Simulation summary

SnKPS₄ (P2₁/c, monoclinic), S-on-Sn antisite (SSn), under the most favorable growth conditions for the defect by r2SCAN with HSE06 band edges (remark: further charges may be stable) → formation energy with the Fermi level at midgap 0.57 eV
K₂GeAs₂ (Ibam, orthorhombic), Ge vacancy (VGe), under the most favorable growth conditions for the defect by r2SCAN+rVV10 with HSE06 band edges → formation energy with the Fermi level at midgap 1.24 eV
C₃H₄BN₂Cl₃ (P1̄, triclinic), O on the Cl site (OCl), 2i site, fractional coordinates 0.26, 0.25, 0.94, in equilibrium with the competing phases the host would decompose into by r2SCAN+rVV10 with HSE06 band edges → formation energy with the Fermi level at midgap 1.27 eV
alpha-Ga4GeO8 (C2/m), interstitial O, in the growth that favours it most by r2SCAN with HSE06 band edges → formation energy with the Fermi level at midgap 3.12 eV
TaCuRb₂Se₄ (Fddd, orthorhombic), W on the Ta site (WTa), under the most favorable growth conditions for the defect by r2SCAN+rVV10 with HSE06 band edges → formation energy with the Fermi level at midgap 0.56 eV
Ga₂SrGe₂O₈ (P2₁/c, monoclinic), F on the O site (FO), 4e site at (0.42, 0.2, 0.58), most favorable growth conditions for the defect by r2SCAN with HSE06 band edges → formation energy with the Fermi level at midgap 0.64 eV
HfO₂ (hafnium(IV) oxide) (Pca2₁, orthorhombic), Ar interstitial (Arᵢ), under the most favorable growth conditions for the defect by r2SCAN with HSE06 band edges → formation energy with the Fermi level at midgap 7.22 eV
MgZnSeS (R3m), Al on Zn's site, in the growth that favours it most by r2SCAN with HSE06 band edges → formation energy with the Fermi level at midgap -0.40 eV
chalcopyrite In₀.₅Ga₀.₅P, Ga-on-In antisite (GaIn), under the most favorable growth conditions for the defect by r2SCAN with HSE06 band edges → formation energy with the Fermi level at midgap 0.11 eV
ZnCd₂MgSe₄ (I4̄, tetragonal), Zn vacancy (VZn), under the most favorable growth conditions for the defect by r2SCAN+rVV10 with HSE06 band edges (remark: further charges may be stable) → formation energy with the Fermi level at midgap 1.80 eV
Ca3SeS2 (P-3m1), N on S's site, in the growth that favours it most by r2SCAN with HSE06 band edges → formation energy with the Fermi level at midgap 1.35 eV
α-aluminium trifluoride, O on the F site (OF), under the most favorable growth conditions for the defect by r2SCAN with HSE06 band edges → formation energy with the Fermi level at midgap 1.82 eV